DFT results

equiatomic cobalt-iron (CoFe) (Pm-3m), under uniaxial tension along [111], all other stress components relaxed by GGA-PBEsol → volume strain εV in tension at ε = 1% 0.6 %, volume strain εV in tension at ε = 2.5% 1.4 %, volume strain εV in tension at ε = 5% 2.7 %, volume strain εV in tension at ε = 7.5% 4.1 %, volume strain εV in tension at ε = 10% 5.3 %, volume strain εV in tension at ε = 12.5% 6.6 %